First-principles data

Compound; Symmetry; Case; Method; Remark; Result; experiment
PbZn3TeSe2S; Pm; -; GGA-PBEsol; -; "average ε_∞ 8.770; long-wavelength refractive index n_∞ averaged over polarisation directions 2.961"; -
SnCaKRbO4; P2/m; -; GGA-PBEsol; -; "average ε_∞ 3.743; long-wavelength refractive index n_∞ averaged over polarisation directions 1.935"; -
ordered Cs1.5K0.5S; P-4m2; -; GGA-PBEsol; -; "average ε_∞ 3.555; long-wavelength refractive index n_∞ averaged over polarisation directions 1.885; birefringence Δn (n_e − n_o) 0.001"; -
LaSeS; Cm; -; GGA-PBEsol; -; "average ε_∞ 7.103; long-wavelength refractive index n_∞ averaged over polarisation directions 2.665"; -
IrLiSe2; P-3m1; -; GGA-PBEsol; doubtful; "average ε_∞ 16.65; long-wavelength refractive index n_∞ averaged over polarisation directions 4.081"; -
CaIn2O4 (calcium indate); Fd-3m; -; r²SCAN; -; "average ε_∞ 3.715; long-wavelength refractive index n_∞ averaged over polarisation directions 1.927; birefringence Δn (n_e − n_o) 0.000"; -
ZnSiN2 (zinc silicon nitride); R3m; -; r²SCAN; doubtful; "average ε_∞ 5.265; average lattice thermal conductivity at 300 K 59.51 W m⁻¹ K⁻¹; lattice thermal conductivity κ_⊥ (normal to c) at 300 K 66.39 W m⁻¹ K⁻¹; lattice thermal conductivity parallel to c (300 K) 45.75 W m⁻¹ K⁻¹; lattice thermal conductivity (κ_xx + κ_yy + κ_zz)/3 at 300 K with one isotope per element 68.32 W m⁻¹ K⁻¹; long-wavelength refractive index n_∞ averaged over polarisation directions 2.295"; ZnSiN2 (Pna21): refractive index 2.179 (film, at 676.4 nm, in the basal plane, TE min guided mode, assumed to be n_x)
TiCdLiNaO4; I-4; -; r²SCAN; -; "average ε_∞ 3.374; long-wavelength refractive index n_∞ averaged over polarisation directions 1.837; birefringence Δn (n_e − n_o) 0.057"; -
AlAu2NaF6; R-3; at the lattice parameters of NaAg2AlF6; GGA-PBEsol; doubtful; "average ε_∞ 3.572; long-wavelength refractive index n_∞ averaged over polarisation directions 1.890"; -
rock-salt lead telluride; -; -; LDA; doubtful; "average ε_∞ 32.48; long-wavelength refractive index n_∞ averaged over polarisation directions 5.699"; electronic permittivity 32.6 (rock-salt), refractive index 5.7 (infrared)
BaB2HfO6; R-3c; -; r2SCAN+D3(BJ); -; "average ε_∞ 3.198; long-wavelength refractive index n_∞ averaged over polarisation directions 1.788; birefringence Δn (n_e − n_o) -0.130"; -
ordered Mg0.25Zn0.75S0.75Se0.25; Cm; -; GGA-PBEsol; -; "average ε_∞ 5.835; long-wavelength refractive index n_∞ averaged over polarisation directions 2.416"; -
AgRb3Cs2O2Te; Pmm2; -; r²SCAN; -; "average ε_∞ 3.338; long-wavelength refractive index n_∞ averaged over polarisation directions 1.827"; -
NaFrTe; P4/nmm; -; r²SCAN; -; "average ε_∞ 4.155; long-wavelength refractive index n_∞ averaged over polarisation directions 2.038; birefringence Δn (n_e − n_o) -0.023"; -
Al2CaSe4; I-4; -; LDA; -; "average ε_∞ 5.684; long-wavelength refractive index n_∞ averaged over polarisation directions 2.384; birefringence Δn (n_e − n_o) -0.068"; -
PbCdSe2; C2/m; -; GGA-PBEsol; doubtful; "average ε_∞ 18.15; long-wavelength refractive index n_∞ averaged over polarisation directions 4.260"; -
ordered Cs0.5Rb0.5K2TeH; I4/mmm; -; GGA-PBEsol; -; "average ε_∞ 4.077; long-wavelength refractive index n_∞ averaged over polarisation directions 2.019; birefringence Δn (n_e − n_o) 0.003"; -
MgB2S4; I4/m; -; GGA-PBEsol; -; "average ε_∞ 5.734; long-wavelength refractive index n_∞ averaged over polarisation directions 2.394; birefringence Δn (n_e − n_o) 0.249"; -
BaClBr; P4/nmm; -; r²SCAN; -; "average ε_∞ 2.932; long-wavelength refractive index n_∞ averaged over polarisation directions 1.712; birefringence Δn (n_e − n_o) -0.006"; -
AlP (aluminum phosphide); P4_2/mnm; +3% (100) biaxial strain; SG4; doubtful; "average ε_∞ 8.522; long-wavelength refractive index n_∞ averaged over polarisation directions 2.919"; unstrained AlP (F-43m): electronic permittivity 7.54, refractive index 3.03 (near the band gap wavelength)
Ca3BSbO3; P6_3/mmc; -; r²SCAN; -; "average ε_∞ 4.987; long-wavelength refractive index n_∞ averaged over polarisation directions 2.233; birefringence Δn (n_e − n_o) -0.109"; -
SrLaAsS; R3m; +1.8% shear strain between [11-20] and [0001]; GGA-PBEsol; doubtful; "average ε_∞ 9.715; long-wavelength refractive index n_∞ averaged over polarisation directions 3.117"; -
ordered Ba0.25Sr0.75C2; C2; -; r²SCAN; -; "average ε_∞ 3.372; long-wavelength refractive index n_∞ averaged over polarisation directions 1.836"; -
TaAu3SSe3; R3m; -; r²SCAN; doubtful; "average ε_∞ 7.255; long-wavelength refractive index n_∞ averaged over polarisation directions 2.693"; -